KLiPdF₆ [P312] by SevenNet-0 (machine-learned potential) => average volume per atom 16 Å3/atom
TiHf₃SSe₇ [P3m1] by LDA => density of states within about 0.4 eV of the Fermi energy 0.234 states/eV per atom
Ag2CdSiSe4 [I-42m] by HSE06 => average volume per atom 26 Å3/atom
CsCu2F3 [Immm] by r²SCAN => E_form -1.6 eV/atom
Pt₃Au₂ [P3̄m1] by r²SCAN => bulk resistivity at room temperature 11 uOhm cm
CaPtAs₂O₈ [C2/m] by GGA-PBEsol => Debye temperature from elastic constants 368.0 K
ZrPt₂SSe₅ [P3m1], +2.25% uniaxial strain parallel to [0001] by LDA => density of states within about 0.2 eV of the Fermi energy 0.124 states/eV per atom
Zn₂Hg₂Se₃Te [P3m1] by GGA-PBEsol => incompressibility 53 GPa